Simulation summary

Ir (space group Fm-3m), randomly placed interstitial C atoms, 5.8 per 100 lattice sites / LDA on PBEsol geometries / DOS at EF 0.96 states/(eV atom)
substitutional Co–Se vacancy complex, with Co at the W site, in freestanding monolayer 2H-WSe2 / r2SCAN+rVV10 (remark: such values missed their lab check) / (0/+1) defect level above the top of the valence band 0.19 eV / (0/+1) defect level below the bottom of the conduction band 1.51 eV / Fermi-level position of the +1/0 charge-state transition, with the vacuum level as zero -5.15 eV / (−1/0) defect level above the top of the valence band 1.11 eV / (−1/0) defect level below the bottom of the conduction band 0.59 eV / Fermi-level position of the 0/-1 charge-state transition, with the vacuum level as zero -4.24 eV
ZrSiO4 glass, reaction Zr-O + H2O → Zr-OH + H-O of one molecule with one Zr-O bond, at one 1.99 Å bond picked as typical, with the attacked Zr bonded to 8 O, and the leaving O to 1 Si and 1 Zr at an angle of 160° to the bond, before the molecule comes / r2SCAN+rVV10 (remark: a learned potential made the glass) / q_Bader(attacked Zr) 2.69 e / Bader charge of the leaving oxygen -1.47 e
I atom transfer from adsorbed SiBr3I to the Si-terminated Mo3Si(110) surface, leaving SiBr3* / r2SCAN+rVV10//rev-vdW-DF2 (remark: the same calculation in rev-vdW-DF2 missed its lab check; DFT didn't follow the whole path) / energy barrier for the surface reaction from the adsorbed initial state 0.09 eV / ETS relative to the gas-phase reactant -0.79 eV
[Ta(O2)(OH)5]²⁻ in aqueous solution, distorted pentagonal bipyramidal, singlet, ligand bound by 2 O; ligand, in any protonation state: peroxide / B3LYP-D4/C-PCM with no outer waters / distance from the tantalum center to the ligand's closest coordinating oxygen 2.025 Å / longest bond length from Ta to the ligand's O 2.032 Å / shortest distance from Ta to a coordinated hydroxide oxygen 2.040 Å / maximum Ta–O bond length to a hydroxide ligand 2.064 Å
bare C54-phase TiSi2(001), surface Si atom (bonded to 2 Si and 3 Ti, and to O of the adsorbate; 0.2 Å below the adsorbate-free surface's top heavy atom) beside reacted O3 (split into 3 × O (on Si and Ti)), coverage 0.64 × 10¹⁴ cm⁻² / PBEsol ΔSCF on r2SCAN+rVV10 geometries (remark: its lab check passed, but had no case like this; the thin slab distorts; the surface is metastable, as it has a lower form; other products may be lower) / silicon 2p3/2 electron binding energy below the Fermi level after calibration against a single experimental peak 99.96 eV / EB(Si 2p3/2) − EB(substrate Si 2p3/2) 0.81 eV
gaseous Hf(MeCp)(NMe2)3, name: tris(dimethylamido)(methylcyclopentadienyl)hafnium / ωB97M-V without VV10//ωB97X-D3(BJ) / μ 0.61 D
reaction Ru(dmbd)(CO)3* → Ru(CH3C(CH2)C(CH2)CH2)(CO)3* + H* on Ru/Si-terminated CsCl-type RuSi(110), dmbd: 2,3-dimethylbutadiene / harmonic transition-state theory on RPBE//rev-vdW-DF2 / base-10 logarithm of the per-site reverse rate constant in s⁻¹ at 300 °C and unit coverages 7.1 / log10 of the fraction of gas-phase collisions with the surface that lead to reaction at 300 °C -19.4
MoH2(cyclo[CCHCHCHCH])Cp adsorbed on Si-terminated Mo5Si3(110) / rev-vdW-DF2 / Bader net charge Q_ads -0.52 e / ΔΦ upon adsorption (1 adsorbate per 1.68 nm²) -0.88 eV / largest harmonic frequency of the adsorbed species 3160 cm^-1
bare TiN(100), MoOCl4 adsorbed on a full inhibitor layer of acetic acid (bound by AcOH → C2H3O2* + ½ H2; 5.6 per nm²), less one molecule per cell,, 1.78 nm² cell / rev-vdW-DF2//r2SCAN+rVV10 (remark: not checked against measurements) / molecular adsorption energy (negative if bound) -3.10 eV
product complex of the gas-phase reaction Si(CH3)2(N(CH3)2)2 + Si(O)(OSiH3)3 → Si(CH3)2(N(CH3)2)(N(CH2)(CH3)) + Si(OH)(OSiH3)3, doublet; second reactant: a molecular model of a non-bridging oxygen, which is an Si-O radical; surface modeled: silica / ωB97X-D3(BJ) / entropy change from the isolated reactants at 298 K and 1 bar -208.0 J/(mol K) / Hirshfeld charge of the first reactant fragment 0.30 e / spin density summed over the first reactant's atoms 0.95
pair of neutral S and Cu atoms in vacuum, sign convention: + for a positive Cu end, state: lowest found / scalar-relativistic r2SCAN / net electric dipole at a pair distance of 0.2 Å 0.59 D / net electric dipole at a pair distance of 0.25 Å 0.34 D / net electric dipole at a pair distance of 0.3 Å -3.68 D / net electric dipole at a pair distance of 0.35 Å -2.66 D / net electric dipole at a pair distance of 0.4 Å -2.63 D / net electric dipole at a pair distance of 0.45 Å -2.48 D
wurtzite GaN (space group P63mc), Ge migration by the interstitial mechanism, path: the lowest for long-range travel within one plane, charge +2 / DFT-HSE06 (remark: not checked against measurements) / activation barrier for hopping 0.83 eV
amorphous InGaZnO4, O atom (bonded to 1 In and 2 Zn; to 1 In and 3 Zn without the defect; 2.12 Å from the defect) at an O vacancy (charge +2; the missing O was bonded to 2 In and 1 Zn; nearest metals In at 2.0 Å, In at 2.1 Å, Zn at 2.8 Å, Zn at 3.5 Å and Ga at 3.6 Å) / DFT-r2SCAN (remark: not checked against measurements; a learned potential made the glass; includes a lasting rearrangement of the glass; without the cell's charged background, about 0.2 eV higher per unit of positive charge; with the core hole its sign may differ) / ΔEB(O 1s, initial state) with respect to the pristine-film O average -0.50 eV / initial-state chemical shift of the O 1s XPS binding energy from the same atom's defect-free value 0.51 eV
BMe3 adsorbed on bare Rh(111), adsorbed as the whole molecule, 1.01 per square nanometre / vdW-DF2 (remark: the same calculation in r2SCAN+rVV10 missed its lab check) / E_ads (negative for stable adsorption) -0.39 eV
vapor-phase ligand metathesis of Ir(CH2CHCH2)(CO)3 with AlCl3 giving IrCl(CO)3 and Al(CH2CHCH2)Cl2 / PBE0-D3(BJ)//ωB97X-D3(BJ) (remark: not checked against measurements) / enthalpy change of the reaction at 298 K 79.3 kJ mol⁻¹